{"compound": "YPtGa", "space_group": "P-62m, no. 189", "method": "PBEsol", "V/N [Å3/atom]": 19.1}
{"compound": "NaTlO2", "space_group": "R-3m, no. 166", "system": "cadmium-on-thallium substitution (Cd_Tl), site fraction 1/7", "method": "PBEsol", "energy of substitution [eV]": 0.65}
{"compound": "NaLiTa2O6", "space_group": "R3, no. 146", "method": "PBEsol", "static εr": 48.6}
{"compound": "Cu3Al2", "system": "(001) film, about 8 Å thick ({210} on the underlying cubic axes), with Sn for the outermost Al", "method": "PBEsol", "workfunction [eV]": 4.40}
{"compound": "Pt2S2SeTe", "space_group": "Pm", "system": "Bi substituting for Te, 1 in 8", "method": "PBE+D3(BJ)", "remark": "doubtful: the average over energy may be far from the value at the Fermi level itself, and can even change the other way", "DOS near EF (about ±0.4 eV) [states/eV per atom]": 0.242}
{"compound": "1T-HfTe2", "method": "r²SCAN+D3(BJ)", "a-axis lattice constant [Å]": 3.967, "c [Å]": 6.760, "experiment": "a = 3.951, c = 6.659 Å (CdI2 type)"}
{"compound": "BN", "space_group": "P-6m2, no. 187", "system": "oxygen-on-nitrogen substitution (O_N) (site 1 of 2), site fraction 1/24", "method": "r²SCAN+rVV10", "a-axis lattice constant [Å]": 2.501, "c [Å]": 6.457, "mean dopant–neighbour distance over the 3 closest atoms [Å]": 1.484, "change in average atomic volume [%]": -0.745}
{"compound": "beta-HfNI", "system": "nanosheet, 2-layer stack", "method": "LDA", "E_vac − E_CBM [eV]": 4.33}
{"compound": "CdZnTe2", "space_group": "I-42d, no. 122", "method": "PBEsol", "V/N [Å3/atom]": 30.7}
{"compound": "Sn3SbAs2", "space_group": "Immm, no. 71", "method": "r²SCAN", "remark": "doubtful: it includes the strain energy of another functional's geometry", "alloy formation enthalpy from the Fm-3m parent compounds SnAs and SnSb [meV atom⁻¹]": 20.86}
{"compound": "TiO2", "space_group": "I4/m, no. 87", "system": "niobium-on-titanium substitution (Nb_Ti), site fraction 1/12", "method": "PBEsol", "theoretical largest Eg near the Fermi energy [eV]": 1.570, "theoretical E_LUMO − E_HOMO [eV]": 0.000, "experiment": "TiO2 (TiO2(B)): band gap 3.0 eV (n-type)"}
{"compound": "hieratite (K2SiF6)", "system": "(110) face, 11.4 Å thick film", "method": "PBEsol", "surface energy σ [J/m2]": 0.18}
{"compound": "baddeleyite-type TaNO", "system": "(001) face, 7.7 Å thick film", "method": "PBE", "E_vac − E_CBM [eV]": 4.92}
{"compound": "In4Al3GaS2Se6", "space_group": "P3m1", "method": "PET-OMat-S+D3(BJ) (machine-learned potential)", "V/N [Å3/atom]": 25.8}
{"compound": "ZrSiC2", "space_group": "R3m, no. 160", "system": "gallium-on-silicon substitution (Ga_Si), site fraction 1/7", "method": "r²SCAN+SOC", "remark": "doubtful: it includes the strain energy of another functional's geometry", "energy of substitution [eV]": 1.54}
{"compound": "tetragonal LaVO4", "system": "(110) face, 10.5 Å thick film", "method": "r²SCAN", "valence band maximum below the vacuum level [eV]": 7.42}
{"compound": "SnS", "space_group": "Pnma", "system": "(010) surface, 8.1 Å film", "method": "PBEsol", "surface energy σ [J/m2]": 0.42}
{"compound": "orthorhombic PdS2", "system": "nanosheet, 2-layer stack", "method": "rVV10", "E_vac − E_CBM [eV]": 4.72}
{"compound": "ScNi2Si2", "space_group": "I4/mmm", "method": "PBE", "DOS near EF (about ±0.2 eV) [states/eV per atom]": 0.698}
{"compound": "InB5Al2N8", "space_group": "I-4m2, no. 119", "method": "PBEsol", "theoretical largest Eg near the Fermi energy [eV]": 2.986, "theoretical E_LUMO − E_HOMO [eV]": 2.986}
{"compound": "FeNbSe4", "space_group": "Cm, no. 8", "method": "r²SCAN+rVV10", "total DOS at the Fermi energy [states/eV per atom]": 0.240}
{"compound": "Sc6GaTe2", "space_group": "P-62m, no. 189", "system": "neutral tellurium vacancy (V_Te), 27-atom supercell", "method": "PBEsol", "mean outward relaxation of the nearest neighbours around the defect [Å]": -0.019, "maximum atomic displacement in the host lattice [Å]": 0.195}
{"compound": "Ta2Sn4S10TeSe", "system": "nanosheet", "method": "PET-MAD-S 1.6 (machine-learned potential)", "formation enthalpy [eV atom⁻¹]": -0.67}
{"compound": "In3GaS4", "space_group": "Pm, no. 6", "method": "PBE+D3(BJ)", "V/N [Å3/atom]": 24.9}
{"compound": "orthorhombic GeS", "system": "nanosheet, 1L", "method": "rev-vdW-DF2", "formation enthalpy [eV atom⁻¹]": -0.27}
{"compound": "TaSnSe4", "space_group": "P2/m", "system": "sheet, 1 layer", "method": "LDA", "remark": "doubtful: it includes the strain energy of another functional's geometry", "cleaving energy [J/m2]": 0.36}
{"compound": "HfTi3C3N", "space_group": "R3m, no. 160", "system": "niobium-on-titanium substitution (Nb_Ti) (site 2 of 3), site fraction 1/12", "method": "MACE-MPA-0 (machine-learned potential)", "energy of substitution [eV]": 0.44}
{"compound": "ReSTe", "space_group": "P6_3mc, no. 186", "method": "PBE+D3(BJ)", "DOS near EF (about ±0.2 eV) [states/eV per atom]": 0.775}
{"compound": "orthorhombic BaI2", "space_group": "Pnma", "system": "(001) surface, 5.4 Å film", "method": "HSE06@PBE", "theoretical electronic band gap [eV]": 5.20}
{"compound": "Hf3TiO8", "space_group": "Immm", "system": "(010) surface, 10.1 Å film", "method": "PBEsol", "E_vac − E_CBM [eV]": 5.05}
{"compound": "KCdCl3", "space_group": "Pnma", "system": "(010) surface, 8.1 Å film", "method": "PBE", "nearest-neighbor distance averaged over all atoms [Å]": 2.613, "slab thickness between the outermost nuclei [Å]": 7.356, "separation of the closest pair of atoms [Å]": 2.416}
{"compound": "TaNbRu2", "space_group": "P4/mmm", "method": "r²SCAN", "DOS near EF (about ±0.2 eV) [states/eV per atom]": 0.795, "Fermi velocity averaged over the Fermi surface [10⁵ m/s]": 4.242}